Q: What does ωB97M-V/SMD//B3LYP-D4 give for the aqueous oxidation of the Ga-As bond of Ga(OH)2(H2O)-AsH2 (a cluster model of GaAs) by HO2⁻ (3 further explicit waters, etchant at 1 mol/L, multistep oxidation) (remark: this method missed its lab check; includes the metal's uptake of water; the metal may hold too few waters)?
A: The electronic energy of the fourth transition state relative to the separated reactants (Ga-As breaks and 2 H transfers) is -320.1 kJ/mol.

Q: What does ωB97M-V/SMD//B3LYP-D4 give for the cleavage of the Zr–O bond by H3PO4 in water for the ZrF3-OZr(OH)3 cluster model of ZrO2 (3 additional explicit water molecules, 1 M etchant, pathway in which the metal first binds the incoming group) (remark: this method missed its lab check; includes the metal's uptake of water; the metal may hold too few waters; forms with a further bridge, which can be much lower, were left out)?
A: The electronic energy of the fourth saddle point (Zr–O dissociation step) relative to the separated-reactant asymptote is -184.8 kJ/mol.